Ba3Nb6Si4O26 (#189)
functional: r2SCAN
barium electric field gradient (Vzz): 2.00 ×10²¹ V/m²
electric field gradient asymmetry η at the barium nucleus: 0.11
absolute value of eQV_zz/h at the barium nucleus: 11.4 MHz
position of the highest-frequency peak in the barium NQR spectrum: 5.73 MHz
niobium electric field gradient (Vzz): -6.56 ×10²¹ V/m²
electric field gradient asymmetry η at the niobium nucleus: 0.05

Ti2InC (#166)
functional: r2SCAN
CIELAB lightness L*: 77
CIELAB red-green coordinate a*: -1
b*: 1
C* (CIELAB color): 2

Na2LaPuS4 (#10)
functional: r2SCAN
conduction-band effective mass: 9.20 m_e

Y4Ru3 (I-43m)
functional: r2SCAN
dNN(Y–Ru): 2.79 Å

Ba3Bi2O6 (#139)
functional: r2SCAN
energy separation ΔE to the next valence band: 1.40 eV

Ca5Rh2Bi (#140)
functional: r2SCAN
dNN(Rh–Rh): 2.64 Å
dNN(Ca–Rh): 2.97 Å
dNN(Ca–Bi): 3.38 Å

C3H11N11O3 (#2)
functional: r²SCAN+rVV10
dNN(H–N): 1.01 Å
dNN(C–H): 1.09 Å
dNN(O–N): 1.25 Å
dNN(N–N): 1.29 Å
dNN(C–N): 1.32 Å

Nd4MgIr (F-43m)
functional: r2SCAN
reflectivity for light of wavelength 450 nm: 54 %
reflectivity for light of wavelength 550 nm: 59 %
reflectivity for light of wavelength 633 nm: 57 %
reflectivity for light of wavelength 650 nm: 58 %

GaCrSbO6 (P42nm)
functional: r²SCAN+U
mean combined spin moment of each Cr atom and the polarization it induces: 2 μ_B

C5H5NO2 (P212121)
functional: r²SCAN+rVV10
per-atom electron population of the occupied N(2p) states: 3.7
N 2p-band center vs. VBM (occupied states): -6.27 eV

Cs7O2Br3 (#139)
functional: r²SCAN+rVV10
electron density-of-states effective mass: 0.41 m_e
conduction-band effective DOS at 300 K: 6.6e+18 per cm³
energy separation to the next conduction band: 0.54 eV
hole effective mass: 1.3 m_e
valence-band density-of-states effective mass: 6.6 m_e
effective density of states for holes at T = 300 K: 4.3e+20 per cm³

TiCu4Zn (#216)
functional: r2SCAN
3d-projected local density of states at the Fermi level per eV per titanium atom: 0.92
3d-projected local density of states at the Fermi level per eV per copper atom: 0.055
3d-projected local density of states at the Fermi level per eV per zinc atom: 0.006